rVV10 run on In2Sb2Se3Te3 (space group #10), at the lattice parameters of Bi2Sb2Se3Te3 finished: electronic DOS in a window of about ±0.2 eV centered on the Fermi energy = 0.331 states/eV per atom
PBEsol+SOC run on U2CoPtSn (space group #26) (remark: doubtful) finished: electronic DOS in a window of about ±0.2 eV centered on the Fermi energy = 1.978 states/eV per atom, largest on-site spin moment = 1.243 Bohr magnetons, maximum absolute local orbital moment = 1.479 Bohr magnetons
PBEsol run on Ti3Ru2In3 (space group P-62m) finished: electronic DOS in a window of about ±0.2 eV centered on the Fermi energy = 0.776 states/eV per atom
WC run on IrCoAl2 (space group P4/mmm), on the lattice of IrCoGa2 finished: electronic DOS in a window of about ±0.2 eV centered on the Fermi energy = 0.350 states/eV per atom, avg. Fermi velocity vF = 3.688 10⁵ m/s, spin polarization around the Fermi energy = 22.07 %, largest on-site spin moment = 0.259 Bohr magnetons
r2SCAN run on RuPtP (space group #216), (110) plane strained biaxially by -0.5% finished: electronic DOS in a window of about ±0.2 eV centered on the Fermi energy = 0.327 states/eV per atom, avg. Fermi velocity vF = 8.872 10⁵ m/s, strain energy = 0.850 meV per atom, average in-plane stress (σxx + σyy)/2 (tensile > 0) = -1.871 GPa
PBEsol run on ReIr3 (space group #194) (remark: doubtful) finished: electronic DOS in a window of about ±0.2 eV centered on the Fermi energy = 0.779 states/eV per atom
LDA run on Sb2STe2 (space group #12) finished: electronic DOS in a window of about ±0.2 eV centered on the Fermi energy = 0.357 states/eV per atom
r2SCAN+SOC run on Ca3MgGe6 (space group Pm) finished: electronic DOS in a window of about ±0.2 eV centered on the Fermi energy = 0.152 states/eV per atom
PBEsol run on Sc2Zr3Co2 (space group #12), pressure: 1.5 GPa finished: electronic DOS in a window of about ±0.2 eV centered on the Fermi energy = 1.108 states/eV per atom
r2SCAN+SOC run on VNi (space group #123) finished: electronic DOS in a window of about ±0.2 eV centered on the Fermi energy = 0.878 states/eV per atom
PBEsol run on Ru4IrCoSi2 (space group #115), at the lattice parameters of Fe4IrCoSi2 finished: electronic DOS in a window of about ±0.2 eV centered on the Fermi energy = 1.267 states/eV per atom, spin polarization around the Fermi energy = -23.69 %, largest on-site spin moment = 1.113 Bohr magnetons
optB88-vdW run on CaLiSb2 (space group #139), at the lattice parameters of CaMgSb2 finished: electronic DOS in a window of about ±0.2 eV centered on the Fermi energy = 0.672 states/eV per atom